| formula | symmetry | case | observed | theory | remark | result |
|---|---|---|---|---|---|---|
| TiCd6O8 | No. 225 | pressure: 6 GPa | - | GLLB-SC | doubtful: the differences between the cells may be largely numerical noise or rounding | hole mass (harmonic mean over directions) 0.814 m_e |
| Sn2AgPd2Au | No. 156 | - | - | LDA | - | density of states within about 0.2 eV of the Fermi level 0.372 states/eV per atom |
| ordered Cs2Se0.25S0.25Te0.5 | No. 10 | - | - | PET-OMat-S (machine-learned potential) | - | formation energy -1.0 eV per atom |
| Al2Au3La | No. 191 | - | - | PET-MAD-S 1.6 (machine-learned potential) | - | bulk modulus 92 GPa |
| SnPb3Se4 | No. 121 | - | - | r²SCAN | - | volume 32 Å³ per atom |
| MoCrNb2Ta8 | No. 139 | - | - | r²SCAN | - | volume 17 Å³ per atom |
| CsCl-type CsBr | No. 221 | -1.6% isotropic strain within the (110) plane | - | r²SCAN | - | mean electron effective mass 0.32 electron masses |
| wurtzite ZnSe | P63mc | -2.25% uniaxial strain along [1-100], other dimensions held | unstrained ZnSe (cubic, F-43m): electron mass 0.17 m_e | GLLB-SC | - | mean electron effective mass 0.12 electron masses |
| CdAu2SiS4 | No. 121 | - | - | LDA | - | computed band gap 0.0 eV |
| Ga2InBP4 | No. 160 | - | - | PBEsol | - | bulk modulus 87 GPa |
| Pd3LuB | No. 221 | - | - | AM05 | - | density of states within about 0.2 eV of the Fermi level 0.571 states/eV per atom |
| RbUF6 | R-3 | - | - | PBEsol+SOC | - | net magnetic moment 0.1 μB per atom |
| SnCdPbS3 | No. 156 | - | - | r²SCAN | - | volume 24 Å³ per atom |
| MgBePbGeAs4 | C2 | - | - | SCAN | - | computed smallest direct gap 0.292 eV |
| Ta2O5 | C2/m | -1.2% uniaxial strain along [100] | - | r²SCAN | - | longest distance from Ta to its first shell of neighbours 2.095 Å; mean transverse strain -0.064 % |
| Pd2Ti | No. 139 | - | - | PBEsol | - | volume 15 Å³ per atom |
| AlGaO3 | No. 36 | - | - | r2SCAN+D3(BJ) | - | volume 10 Å³ per atom |
| Pb2Lu2O7 | No. 227 | with the lattice vectors of Lu2Ru2O7 | - | PBEsol | - | onset of strong absorption (10 per μm) 2.884 eV; reflectance at 589 nm 19.98 %; refractive index at 589 nm 2.615; extinction coefficient at 589 nm 0.069; refractive index at 193 nm 2.647; extinction coefficient at 193 nm 0.712 |
| L21 Ru2MnSb | - | - | - | r2SCAN-L | - | net magnetic moment 1.0 μB per atom |
| TiNi | No. 147 | +1% isotropic strain within the (0001) plane | - | r²SCAN | - | strain normal to the (0001) plane -1.395 % |
| Al5Sb3Se3 | No. 25 | - | - | PBEsol | - | volume 28 Å³ per atom |
| Ti2CN | No. 156 | - | - | r²SCAN | - | formation energy -1.3 eV per atom |
| ordered GeS0.25Se0.75 | No. 65 | - | - | SOGGA | - | volume 20 Å³ per atom |
| ZnRh3Ca2 | No. 166 | - | - | PBEsol+DMFT | - | largest lasting moment of a d shell in the paramagnet 0.115 μB; largest instantaneous moment of a d shell 1.086 μB; mass enhancement of the quasiparticles 1.215 |